First-principles data

formula  space group  case  functional  result
(OF2)(PF5)  Pmn21  -  HSE06 hybrid DFT  calculated bandgap energy 5.79 eV
columbite-type NiNb2O6  -  -  r²SCAN+U  total magnetic moment per atom 0.00 μ_B/atom
GdB3O6  No. 188  -  r2SCAN meta-GGA  density 2.91 g cm⁻³; formation energy ΔEcp relative to the most competing phases 110 meV atom⁻¹; crystal binding energy relative to isolated atoms 6.80 eV/atom
Al3SiS6  No. 174  -  r2SCAN meta-GGA  total magnetic moment per atom 0.00 μ_B/atom
PtSn3S8  No. 164  -  optB88-vdW  calculated bandgap energy 1.19 eV
TlCuCd2Sb2Se2S4  No. 121  -  r2SCAN meta-GGA  density 5.38 g cm⁻³; formation energy ΔEcp relative to the most competing phases 21 meV atom⁻¹; crystal binding energy relative to isolated atoms 3.00 eV/atom
Mg4Zr13O30  No. 2  -  r²SCAN, from the elastic constants  longitudinal elastic wave velocity of the polycrystalline aggregate 7.05 km/s; shear-wave speed in the polycrystal 3.63 km/s; elastic Debye temperature 527 K
InSbSe3  No. 62  -  r2SCAN meta-GGA  ion-clamped dielectric constant 10.64
BaCu2O2  No. 141  -  r²SCAN+U  density 5.99 g cm⁻³
Bi3SbAs2  No. 8  -  HSE06, intrinsic part, bands filled at 300 K  HSE06 SHC 600 ħ/e S/cm; σSH (HSE06, spin ∥ spin current) 282 ħ/e S/cm
Na4CdP2  No. 5  -  r²SCAN+rVV10  density 2.86 g cm⁻³; crystal binding energy relative to isolated atoms 2.29 eV/atom
CsGaSb4  No. 62  temperature: 600, bands: hse06, carriers: electrons, doping: 19  strained cells' levels (r²SCAN, without spin-orbit coupling)  deformation potential constant E1 for electrons 3.8 eV